MACE-MPA-0 (machine-learned potential) run on TiNbNi4 (F-43m) finished: formation energy from the elements = -0.25 eV per atom
rSCAN run on LaPdInGa (Cmmm) (remark: doubtful: it includes the strain energy of another functional's geometry) finished: formation energy from the elements = -0.78 eV per atom
DFT (r2SCAN) run on Sn2BiTaO6 (Pmm2) (remark: doubtful: it includes the strain energy of another functional's geometry) finished: formation energy from the elements = -1.80 eV per atom
DFT-PBEsol run on ordered Mg0.5Zn0.5O (P3m1), P3m1-type order, 12% pairs of dissimilar atoms finished: formation energy from the elements = -2.10 eV per atom
PBE+D3(BJ) run on SnBi2S6 (R3) finished: formation energy from the elements = -0.19 eV per atom
DFT (LDA) run on SbGaSe2Te (R3m) (remark: doubtful: it includes the strain energy of another functional's geometry) finished: formation energy from the elements = -0.24 eV per atom
DFT-PBEsol run on ordered Hf0.25Zr0.5Ti0.25Se2 (Pmm2) finished: formation energy from the elements = -0.95 eV per atom
WC run on BiGaS2Te (Imm2) (remark: doubtful: it includes the strain energy of another functional's geometry) finished: formation energy from the elements = -0.24 eV per atom
DFT-PBEsol run on Ba2TaOsO6 (P4/mmm) finished: formation energy from the elements = -2.49 eV per atom
DFT-PBE run on MnFe2Ni3 (P4/mmm) finished: formation energy from the elements = -0.02 eV per atom
DFT-PBEsol run on LiMn6In3Sb3 (P-6m2) finished: formation energy from the elements = 0.03 eV per atom
optB88-vdW run on WVS2Se2 (P-6m2) (remark: doubtful: it includes the strain energy of another functional's geometry) finished: formation energy from the elements = -0.79 eV per atom
SevenNet-l3i5 (machine-learned potential) run on CdHg3Zn2Se6 (P3m1) finished: formation energy from the elements = -0.41 eV per atom
PET-OMat-S (machine-learned potential) run on TaN (P63mc) finished: formation energy from the elements = -0.75 eV per atom [expt.: TaN (hexagonal): formation enthalpy -251 kJ/mol, or -1.3 eV/atom (298 K)]
rSCAN run on B1 mercury(II) telluride, starting from the halite prototype finished: formation energy from the elements = -0.05 eV per atom [expt.: HgTe (F-43m): formation enthalpy -33.9 kJ/mol (298 K)]
DFT-PBEsol run on HfZrN2 (P4mm) finished: formation energy from the elements = -1.97 eV per atom
DFT-PBEsol run on SnC3O8 (C2) finished: formation energy from the elements = -1.12 eV per atom
DFT-PBEsol run on Ti2Hf2VN5 (I4mm) finished: formation energy from the elements = -1.77 eV per atom
r2SCAN+D3(BJ) run on ScB3N4 (Imm2) finished: formation energy from the elements = -0.55 eV per atom
DFT-PBE run on VRuSi (F-43m) finished: formation energy from the elements = -0.24 eV per atom
MACE-MPA-0 (machine-learned potential) run on CO2 (carbon dioxide) (Ima2) finished: formation energy from the elements = -1.00 eV per atom
WC run on ordered Ga0.25Al0.75N (Cm), Cm-type order, 46% pairs of dissimilar atoms (remark: doubtful: it includes the strain energy of another functional's geometry) finished: formation energy from the elements = -1.42 eV per atom
revTPSS run on In3Au5O4 (C2/m) (remark: doubtful: it includes the strain energy of another functional's geometry) finished: formation energy from the elements = -0.08 eV per atom
PET-OMat-S (machine-learned potential) run on GeSc2Se2Te2 (Imm2) finished: formation energy from the elements = -0.97 eV per atom